Relaxed structures from a DFT study of Be on Ga's site at the perfect screw dislocation in GaAs (F-43m)

They can include metastable forms and reference structures, such as a clean host or a free molecule. Learned potentials proposed many of the starting structures, and made any amorphous part.

The defect in the dipole's cell (As288BeGa287), relaxed in r2SCAN:
576
Lattice="21.2493 -19.6576 2.0034 20.655 19.6576 -2.0062 0 0 16.0337" pbc="T T T"
Ga 30.111 10.228 -0.973
As 27.779 9.462 -0.758
Ga 13.837 6.894 -0.677
As 13.842 9.347 -0.748
As 25.471 6.179 -0.565
Ga 16.153 10.187 -0.601
Ga 23.126 10.26 -0.571
As 16.149 12.643 -0.568
Ga 25.43 13.558 -0.596
As 18.511 6.127 -0.505
Ga 20.823 6.965 -0.488
As 20.811 9.422 -0.532
As 23.114 12.719 -0.51
Ga 18.459 13.479 -0.477
Ga 18.541 3.673 -0.359
As 18.436 15.932 -0.33
Ga 20.734 16.785 -0.3
Ga 40.713 0.4 0.017
As 20.653 19.235 -0.036
Ga 5.785 0.484 0.111
Ga 30.012 0.553 0.275
As 25.703 -3.654 0.387
Ga 14.121 -2.955 0.384
As 5.685 2.924 0.385
Ga 35.973 3.596 0.425
Ga 28.021 -2.81 0.471
As 33.67 2.721 0.587
Ga 8 3.699 0.62
As 11.852 -3.882 0.694
As 8.007 6.165 0.734
As 30.405 -6.942 0.836
Ga 11.811 -6.299 0.774
Ga 31.298 6.94 0.895
As 10.334 9.405 0.982
As 31.294 9.403 0.98
As 9.46 -6.972 1.118
Ga 10.327 6.944 1.063
Ga 32.712 -6.134 1.195
As 28.948 6.249 1.214
Ga 12.665 10.18 1.208
As 32.697 -3.652 1.284
As 12.725 2.787 1.331
Ga 28.968 3.825 1.285
Ga 26.62 10.277 1.289
As 15.016 6.094 1.373
Ga 24.308 6.996 1.447
As 17.322 9.385 1.423
As 24.298 9.453 1.417
As 26.617 12.74 1.36
Ga 14.979 13.457 1.426
Ga 7.039 -2.768 1.526
Ga 15.029 3.636 1.522
As 21.994 6.156 1.524
Ga 17.33 6.927 1.475
Ga 19.636 10.22 1.472
As 19.622 12.675 1.523
Ga 21.932 13.516 1.518
As 4.738 -3.639 1.582
Ga 35.032 -2.915 1.576
As 26.673 2.906 1.578
As 10.71 -0.567 1.661
As 19.713 2.853 1.682
Ga 22.018 3.699 1.668
As 21.896 15.969 1.678
As 34.883 -0.473 1.884
Ga 12.943 0.371 1.919
Ga 26.618 0.437 1.903
As 17.505 -0.451 2.026
As 24.347 -0.395 1.985
Ga 2.275 0.438 2
Ga 19.799 0.404 1.973
Ga 37.208 0.369 2
As 6.953 -0.332 2.095
As 20.001 -16.807 2.292
Ga 22.302 -15.954 2.307
As 22.199 -3.689 2.289
Ga 17.57 -2.904 2.278
Ga 24.502 -2.836 2.327
As 22.281 -13.499 2.446
As 19.922 -6.987 2.445
Ga 22.232 -6.144 2.448
As 15.269 -3.751 2.405
As 37.165 2.811 2.387
Ga 4.529 3.732 2.407
Ga 17.619 -12.749 2.494
Ga 24.592 -12.66 2.518
As 17.618 -10.287 2.547
As 24.592 -10.201 2.548
Ga 19.931 -9.446 2.495
Ga 15.279 -6.207 2.542
As 15.307 -13.591 2.592
As 26.912 -6.902 2.606
As 29.271 -3.624 2.611
Ga 10.61 -2.914 2.613
Ga 26.905 -9.357 2.68
As 9.173 3.015 2.722
Ga 32.488 3.625 2.723
Ga 12.967 -9.481 2.76
As 12.969 -7.03 2.775
Ga 29.243 -6.092 2.784
As 32.48 6.094 2.834
Ga 30.045 0.599 2.886
Ga 30.117 10.241 3.036
Ga 9.072 0.609 3.067
As 11.521 6.111 3.136
As 33.918 -7.027 3.195
Ga 8.29 -6.103 3.186
As 30.138 3.003 3.247
Ga 11.521 3.644 3.23
Ga 13.839 6.922 3.335
Ga 27.79 7.005 3.273
As 13.83 9.383 3.265
As 27.786 9.462 3.267
As 8.313 -3.63 3.36
Ga 31.574 -2.907 3.356
As 25.472 6.186 3.446
Ga 16.149 10.197 3.411
Ga 23.123 10.252 3.438
As 16.139 12.654 3.449
Ga 25.427 13.548 3.404
As 18.504 6.115 3.502
Ga 20.817 6.958 3.518
As 20.808 9.414 3.474
As 23.112 12.709 3.495
Ga 18.451 13.487 3.534
As 36.217 -3.749 3.566
Ga 3.54 -2.833 3.646
As 16.218 2.812 3.586
Ga 25.499 3.73 3.566
Ga 38.517 -2.904 3.693
As 23.192 2.889 3.69
Ga 18.529 3.659 3.651
As 18.42 15.942 3.686
Ga 20.72 16.792 3.715
As 38.45 -0.453 3.946
As 27.923 -0.332 3.881
As 3.379 -0.393 3.99
As 20.965 -0.421 4
Ga 16.265 0.373 3.97
Ga 23.245 0.439 3.973
Ga 40.74 0.4 3.999
As 20.625 19.241 3.998
As 13.936 -0.481 4.07
Ga 5.647 0.44 4.075
Ga 33.903 0.362 4.053
As 23.477 -16.77 4.288
Ga 18.818 -16.003 4.328
As 18.739 -3.725 4.296
Ga 21.039 -2.872 4.266
As 31.669 -0.568 4.317
Ga 18.761 -6.18 4.444
As 25.696 -3.636 4.392
Ga 14.077 -2.927 4.391
As 5.705 2.909 4.396
As 18.798 -13.544 4.477
As 25.759 -13.472 4.529
Ga 21.109 -12.699 4.459
As 21.104 -10.24 4.501
Ga 23.418 -9.398 4.537
As 16.453 -7.022 4.532
As 23.412 -6.939 4.476
Ga 28.001 -2.767 4.451
Ga 35.983 3.625 4.457
Ga 14.146 -12.769 4.641
Ga 16.456 -9.479 4.568
Ga 25.728 -6.096 4.566
As 33.68 2.779 4.638
Ga 28.072 -12.651 4.7
As 14.146 -10.314 4.715
As 28.075 -10.198 4.706
As 11.744 -3.663 4.679
Ga 7.993 3.835 4.681
Ga 11.76 -6.15 4.775
As 7.985 6.258 4.757
Ga 30.401 -9.418 4.935
As 30.412 -6.964 4.851
Ga 31.29 6.93 4.905
As 10.337 9.417 4.993
As 31.29 9.394 4.984
As 9.452 -6.95 5.134
Ga 10.331 6.96 5.07
Ga 32.765 -6.292 5.198
As 28.967 6.155 5.236
As 32.807 -3.879 5.278
Ga 12.664 10.189 5.252
Ga 26.608 10.286 5.296
As 12.719 2.736 5.369
Ga 28.972 3.686 5.351
As 15.011 6.076 5.378
As 17.322 9.378 5.427
As 24.294 9.448 5.427
As 26.6 12.739 5.372
Ga 7.059 -2.811 5.5
Ga 15.026 3.611 5.537
As 21.989 6.157 5.531
Ga 17.327 6.919 5.482
Ga 24.302 6.99 5.458
Ga 19.637 10.218 5.478
As 19.628 12.676 5.526
Ga 14.976 13.461 5.455
Ga 21.94 13.519 5.523
As 4.745 -3.655 5.581
Ga 35.077 -2.951 5.593
As 26.651 2.92 5.589
Ga 9.037 0.557 5.673
As 19.713 2.853 5.687
Ga 22.018 3.703 5.671
As 21.909 15.976 5.678
As 35.133 -0.505 5.945
Ga 26.758 0.479 5.869
As 17.501 -0.459 5.973
As 6.829 -0.389 6.025
As 24.448 -0.378 5.99
Ga 19.784 0.402 5.951
Ga 37.375 0.369 6.021
Ga 12.849 0.33 6.134
Ga 2.266 0.438 6.05
As 20.003 -16.809 6.297
Ga 22.304 -15.961 6.31
As 22.213 -3.679 6.305
Ga 17.561 -2.908 6.272
Ga 24.518 -2.822 6.345
As 15.262 -3.76 6.386
As 37.192 2.806 6.393
Ga 4.525 3.73 6.39
As 22.284 -13.504 6.453
Ga 17.628 -12.737 6.507
Ga 24.594 -12.662 6.528
Ga 19.936 -9.438 6.507
As 19.929 -6.98 6.459
Ga 15.276 -6.216 6.537
Ga 22.24 -6.136 6.46
As 15.316 -13.572 6.615
As 17.624 -10.278 6.56
As 24.588 -10.206 6.556
As 26.901 -6.925 6.608
As 29.227 -3.648 6.589
Ga 12.962 -9.487 6.735
Ga 26.906 -9.382 6.682
As 12.96 -7.03 6.722
As 9.167 2.871 6.654
Ga 29.222 -6.104 6.782
Ga 10.609 -3.016 6.826
Ga 32.443 3.629 6.786
As 31.665 -0.59 6.919
As 32.463 6.097 6.852
Ga 30.112 10.225 7.046
As 10.694 -0.589 7.083
As 11.506 6.104 7.138
Ga 8.27 -6.111 7.208
Ga 31.569 -3.012 7.169
Ga 11.476 3.642 7.205
Ga 27.781 7.014 7.249
As 33.912 -7.018 7.269
As 30.132 2.859 7.337
Ga 13.837 6.892 7.34
As 13.842 9.345 7.27
As 27.779 9.462 7.259
As 8.271 -3.652 7.401
Ga 16.154 10.184 7.418
Ga 23.126 10.26 7.446
Ga 25.43 13.557 7.421
As 18.511 6.126 7.511
As 25.471 6.179 7.453
Ga 20.823 6.965 7.528
As 20.811 9.421 7.484
As 16.151 12.638 7.455
As 23.114 12.718 7.506
Ga 18.459 13.48 7.54
As 36.204 -3.745 7.619
Ga 3.558 -2.825 7.646
As 16.242 2.818 7.601
Ga 25.492 3.722 7.604
Ga 38.503 -2.902 7.719
As 23.182 2.888 7.696
Ga 18.541 3.673 7.658
As 18.435 15.932 7.69
Ga 20.733 16.784 7.717
Ga 33.828 0.295 7.916
Ga 23.241 0.437 7.948
As 38.427 -0.46 8.036
As 3.482 -0.381 8.002
As 20.941 -0.416 7.994
As 27.802 -0.387 7.971
Ga 16.427 0.381 7.973
Ga 40.709 0.398 8.047
As 20.656 19.233 7.986
As 14.186 -0.503 8.058
Ga 5.785 0.484 8.128
As 23.468 -16.767 8.302
Ga 18.831 -15.994 8.339
As 18.724 -3.718 8.301
Ga 21.027 -2.867 8.27
Ga 30.018 0.546 8.346
As 25.706 -3.652 8.405
Ga 14.121 -2.955 8.401
As 5.685 2.924 8.402
As 18.807 -13.539 8.486
As 25.761 -13.47 8.541
Ga 21.114 -12.698 8.466
As 21.108 -10.241 8.509
Ga 23.42 -9.4 8.546
As 16.44 -7.015 8.542
As 23.413 -6.944 8.487
Ga 18.752 -6.176 8.451
Ga 28.024 -2.807 8.498
Ga 35.975 3.596 8.458
Ga 16.446 -9.475 8.578
Ga 25.728 -6.106 8.574
As 33.674 2.722 8.626
Ga 8 3.699 8.637
Ga 14.132 -12.755 8.658
Ga 28.068 -12.628 8.744
As 14.126 -10.288 8.725
As 28.075 -10.178 8.732
As 11.852 -3.883 8.711
Ga 11.811 -6.3 8.791
As 8.007 6.165 8.751
Ga 30.408 -9.403 8.948
As 30.405 -6.94 8.854
Ga 31.297 6.939 8.929
As 10.334 9.405 8.999
As 31.295 9.402 9.001
As 9.461 -6.974 9.136
Ga 10.327 6.945 9.079
Ga 32.713 -6.133 9.217
As 28.946 6.247 9.233
Ga 12.665 10.181 9.226
As 32.703 -3.656 9.312
As 12.725 2.786 9.348
Ga 28.965 3.824 9.311
Ga 26.619 10.277 9.307
As 15.016 6.093 9.391
As 17.323 9.382 9.44
As 24.298 9.453 9.434
As 26.616 12.74 9.377
Ga 14.978 13.464 9.444
Ga 7.039 -2.768 9.543
Ga 15.029 3.635 9.539
As 21.994 6.156 9.54
Ga 17.331 6.926 9.492
Ga 24.308 6.996 9.464
Ga 19.636 10.219 9.489
As 19.624 12.674 9.539
Ga 21.933 13.515 9.535
As 4.738 -3.639 9.599
Ga 35.025 -2.868 9.612
As 26.672 2.904 9.598
As 10.71 -0.567 9.678
As 19.713 2.853 9.699
Ga 22.018 3.699 9.684
As 21.897 15.968 9.694
Ga 12.943 0.371 9.936
Ga 26.632 0.435 9.928
As 17.505 -0.451 10.042
As 24.357 -0.394 10.006
Ga 2.277 0.438 10.019
Ga 19.799 0.404 9.989
Ga 37.143 0.352 10.038
As 34.804 -0.459 10.051
As 6.955 -0.332 10.111
As 19.999 -16.808 10.315
Ga 22.301 -15.955 10.326
As 22.2 -3.688 10.306
Ga 17.57 -2.904 10.294
Ga 24.504 -2.836 10.345
As 15.269 -3.751 10.423
As 37.154 2.801 10.419
Ga 4.529 3.732 10.424
As 22.281 -13.499 10.465
Ga 17.62 -12.749 10.513
Ga 24.592 -12.659 10.536
Ga 19.931 -9.446 10.512
As 19.922 -6.987 10.462
Ga 22.233 -6.143 10.465
As 15.309 -13.592 10.614
As 17.619 -10.288 10.564
As 24.593 -10.2 10.566
As 26.916 -6.896 10.622
Ga 15.279 -6.207 10.559
As 29.286 -3.608 10.628
Ga 10.61 -2.914 10.63
Ga 26.907 -9.353 10.697
As 9.173 3.015 10.739
Ga 12.967 -9.482 10.78
As 12.969 -7.03 10.792
Ga 29.248 -6.077 10.8
Ga 32.506 3.604 10.794
As 32.483 6.079 10.86
Ga 30.092 0.584 10.955
Ga 9.072 0.61 11.084
Ga 30.116 10.243 11.056
As 33.919 -7.028 11.214
Ga 8.29 -6.103 11.203
Ga 11.521 3.644 11.247
As 11.521 6.112 11.152
As 30.137 3.001 11.266
Ga 27.789 7.005 11.292
As 13.83 9.383 11.282
As 27.786 9.462 11.284
As 8.313 -3.63 11.377
Ga 31.59 -2.849 11.376
Ga 13.839 6.922 11.352
Ga 16.15 10.197 11.427
Ga 25.427 13.548 11.421
As 18.504 6.115 11.519
As 25.472 6.186 11.463
Ga 20.817 6.958 11.534
As 20.808 9.414 11.491
Ga 23.123 10.252 11.455
As 16.141 12.653 11.462
As 23.113 12.709 11.512
As 36.213 -3.745 11.585
As 16.218 2.812 11.602
Ga 25.497 3.73 11.584
Ga 18.452 13.488 11.55
Ga 38.511 -2.899 11.71
Ga 3.541 -2.833 11.662
As 23.19 2.889 11.707
Ga 18.529 3.658 11.667
As 18.421 15.942 11.7
Ga 20.72 16.791 11.731
As 27.944 -0.332 11.906
As 38.442 -0.451 11.963
As 3.383 -0.393 12.006
As 20.965 -0.421 12.017
Ga 16.264 0.373 11.986
Ga 23.245 0.439 11.988
Ga 40.73 0.398 12.014
As 20.629 19.241 12.008
As 13.936 -0.481 12.087
Ga 5.65 0.441 12.091
Be 33.893 0.364 12.101
As 23.476 -16.77 12.306
Ga 18.804 -16.01 12.349
As 18.739 -3.725 12.312
Ga 21.039 -2.872 12.283
As 31.831 -0.51 12.288
As 25.698 -3.635 12.408
Ga 14.077 -2.927 12.408
As 5.706 2.909 12.412
As 18.795 -13.549 12.496
As 25.759 -13.471 12.546
Ga 21.105 -12.701 12.477
As 21.103 -10.242 12.519
As 16.453 -7.023 12.549
As 23.412 -6.94 12.493
Ga 18.761 -6.181 12.461
Ga 28.004 -2.767 12.466
Ga 35.928 3.598 12.481
Ga 16.455 -9.48 12.586
Ga 23.417 -9.399 12.553
Ga 25.728 -6.095 12.582
Ga 14.144 -12.772 12.666
Ga 28.072 -12.649 12.716
As 14.146 -10.316 12.733
As 28.076 -10.197 12.722
As 11.743 -3.663 12.696
As 33.677 2.636 12.653
Ga 7.994 3.836 12.697
Ga 11.759 -6.149 12.792
As 7.986 6.258 12.774
As 30.413 -6.96 12.865
Ga 31.294 6.928 12.923
Ga 30.401 -9.413 12.951
As 10.338 9.419 13.008
As 31.29 9.393 13.002
Ga 10.331 6.961 13.086
As 9.452 -6.949 13.152
Ga 32.764 -6.279 13.211
As 32.815 -3.869 13.283
As 28.969 6.155 13.252
Ga 12.664 10.193 13.267
Ga 26.607 10.287 13.313
As 12.719 2.736 13.386
Ga 28.972 3.684 13.365
As 15.011 6.076 13.395
As 17.322 9.379 13.443
As 24.294 9.449 13.444
As 26.6 12.74 13.389
Ga 7.059 -2.81 13.517
As 21.988 6.157 13.548
Ga 17.327 6.919 13.499
Ga 24.301 6.991 13.475
Ga 19.637 10.218 13.495
As 19.628 12.676 13.542
Ga 14.975 13.468 13.46
Ga 21.94 13.519 13.54
As 4.745 -3.655 13.598
Ga 35.07 -2.888 13.594
As 26.65 2.92 13.606
Ga 15.027 3.611 13.554
Ga 9.037 0.557 13.69
As 19.712 2.853 13.704
Ga 22.017 3.703 13.688
As 21.91 15.976 13.694
As 35.07 -0.435 13.811
Ga 26.757 0.479 13.881
As 17.499 -0.459 13.99
As 6.83 -0.388 14.041
As 24.446 -0.379 14.005
Ga 19.782 0.402 13.966
Ga 37.323 0.358 14.025
Ga 2.268 0.438 14.064
Ga 12.849 0.33 14.151
As 20 -16.811 14.315
Ga 22.3 -15.962 14.327
As 22.212 -3.68 14.322
Ga 17.561 -2.908 14.288
As 15.261 -3.76 14.403
Ga 24.518 -2.823 14.359
As 37.187 2.803 14.404
Ga 4.525 3.731 14.406
As 22.283 -13.505 14.47
Ga 17.616 -12.747 14.524
Ga 24.593 -12.662 14.544
Ga 19.932 -9.442 14.524
As 19.927 -6.982 14.475
Ga 22.239 -6.138 14.476
As 15.307 -13.591 14.634
As 17.62 -10.285 14.578
As 24.588 -10.207 14.573
As 26.901 -6.925 14.624
Ga 15.276 -6.216 14.554
As 29.229 -3.649 14.603
Ga 26.906 -9.382 14.699
As 12.959 -7.03 14.739
As 9.168 2.872 14.671
Ga 32.478 3.603 14.732
Ga 12.962 -9.487 14.753
Ga 29.222 -6.104 14.796
Ga 10.608 -3.015 14.843
As 31.656 -0.58 14.875
As 32.465 6.079 14.863
As 10.694 -0.589 15.1
Ga 8.269 -6.109 15.225
Ga 31.571 -2.997 15.161
Ga 11.477 3.643 15.222
As 11.506 6.105 15.155
As 33.912 -7.013 15.281
As 30.148 2.872 15.347
Ga 27.781 7.013 15.263
As 8.27 -3.651 15.418
As 36.205 -3.737 15.605
As 16.242 2.818 15.619
Ga 25.491 3.723 15.619
Ga 38.505 -2.904 15.733
Ga 3.558 -2.825 15.663
As 23.181 2.888 15.712
Ga 33.822 0.313 15.815
As 38.431 -0.458 16.023
As 3.481 -0.381 16.018
As 20.938 -0.417 16.009
As 27.794 -0.389 15.985
Ga 16.427 0.381 15.99
Ga 23.236 0.437 15.961
As 14.186 -0.503 16.075
As 23.469 -16.767 16.317
As 18.723 -3.719 16.317
Ga 21.026 -2.868 16.286
Ga 18.822 -15.995 16.353
As 18.805 -13.541 16.501
Ga 21.112 -12.698 16.482
As 21.107 -10.242 16.526
As 23.412 -6.945 16.503
Ga 18.751 -6.177 16.468
As 25.762 -13.47 16.557
Ga 16.445 -9.476 16.594
Ga 23.419 -9.401 16.563
As 16.44 -7.016 16.558
Ga 25.727 -6.108 16.59
Ga 14.127 -12.757 16.669
As 14.125 -10.29 16.741
As 28.076 -10.179 16.748
Ga 28.069 -12.628 16.76
Ga 30.409 -9.404 16.964
